YCuIn (P-62m), (10-10) surface, 12.9 Å film by hybrid DFT (HSE06) → calculated bandgap energy 0.0 eV
Ti$_{2}$ZrN$_{3}$ (P$\bar{3}$m1, no. 164), neutral Zr monovacancy, supercell size: 48 atoms, reference: pure elements by DFT (r2SCAN) → E$_{form}$ 2.5 eV
CuPtMn$_{2}$ (F222, no. 22) by optB86b-vdW (remark: not the ground state) → magnetization M 1.9 μ_B/atom
(10$\bar{1}$1)-oriented Pd$_{4}$Rh surface (R$\bar{3}$m, no. 166), 9.4 Å slab by DFT (r2SCAN) → average nearest-neighbor distance ⟨d$_{NN}$⟩ 2.670 angstrom, film thickness (nucleus to nucleus) 8.772 angstrom, minimum interatomic distance 2.619 angstrom
Cu4Hg2Ge2Te3S5 (Pm) by DFT (r2SCAN) → mean bond length at the S site for 4-fold coordination 2.393 angstrom, mean bond length at the Te site for 4-fold coordination 2.623 angstrom
Co$_{7}$Zr$_{4}$Ge$_{6}$ (Im$\bar{3}$m, no. 229), Pb dopant on a Ge site, 1 out of 12 by DFT (r2SCAN) → substitution energy 2.2 eV
(110)-oriented Pt$_{8}$Co surface (I4/mmm, no. 139), 11.7 Å slab by DFT (r2SCAN) → magnetization M 0.4 μ_B/atom
In3Te4 (P-43m) by r2SCAN+D3(BJ) → average DOS within approximately ±0.4 eV of the Fermi level 0.526 states/eV per atom
BaIrIn2 (R3m) by DFT (PBEsol) → θ$_{D}$ from the mean sound velocity 180.4 K
Mg2NiAg (Fm-3m), (110) surface, 11.1 Å film by DFT (r2SCAN) → work function 4.1 eV
Mg2SeS (Fmm2) by hybrid DFT (HSE06) → bulk elastic modulus 40 GPa
NbTa$_{4}$TiC$_{6}$ (P3m1, no. 156) by DFT (PBEsol) → average DOS within approximately ±0.4 eV of the Fermi level 0.321 states/eV per atom